Computed values

InGaO3 (R32), neutral In vacancy, 40-atom cell by DFT (PBE) -> mean outward shift of the defect site's first shell of neighbours 0.163 Å, largest shift of a host atom 0.414 Å
CuAu (P6̄m2), neutral Au antisite on the Cu site, supercell of 36 atoms by DFT (PBE) -> mean outward shift of the defect site's first shell of neighbours 0.052 Å, largest shift of a host atom 0.115 Å
IrTiO₄ (Cmmm), neutral vacancy on the O sublattice (next to 2 Ir and 1 Ti), supercell of 24 atoms by DFT (PBE) -> mean outward shift of the defect site's first shell of neighbours -0.034 Å, largest shift of a host atom 0.090 Å
Ru3Sb (Pm-3m), neutral Sb-on-Ru antisite, 32-atom cell by r2SCAN meta-GGA -> mean outward shift of the defect site's first shell of neighbours 0.045 Å, largest shift of a host atom 0.188 Å